* Y3Rh2Zn9 (Immm): r2SCAN real part of the dielectric constant at a wavelength of 633 nm -12, imaginary part of the dielectric constant at a wavelength of 633 nm 15
* Hg3GeO4 (P1, triclinic): r2SCAN+rVV10 conduction-band effective mass 0.62 m_e
* Ba3CaAg4 (P4/mmm): r2SCAN shear modulus 13.0 GPa, Young modulus 33.7 GPa, negative ratio of transverse to axial strain 0.30, density ρ 5.80 g cm⁻³, bulk modulus B 27.8 GPa, universal anisotropy index (5G_V/GR + KV/KR − 6) 0.11
* magnesium tin nitride (MgSnN2) (I-42d, tetragonal): r2SCAN shifted to the HSE06 gap no(589 nm) 2.52, index of refraction for c-polarized light (589 nm) 2.55
* Li2LaCeS4 (P2/m, monoclinic): r2SCAN Li–S nearest-neighbor distance 2.81 Å, Ce–S nearest-neighbor distance 2.85 Å, La–S nearest-neighbor distance 2.88 Å
* ordered Mg0.5Cd0.5Te (R3m, rhombohedral): r2SCAN r2SCAN-calculated gap in the absence of spin-orbit effects 1.89 eV
* calcium hexafluoroarsenate (Ca(AsF6)2) (P-4m2, tetragonal): r2SCAN+rVV10 ab-plane effective electron mass 0.84 m_e, electron mass parallel to the c-axis 0.87 m_e
* Fe2CoPtN (P4/mmm, tetragonal): r2SCAN optical absorption per unit volume of a small spherical particle in water between 400 and 700 nm 13 μm²/μm³, optical absorption per unit volume of a small spherical particle in water between 700 and 1350 nm 4.6 μm²/μm³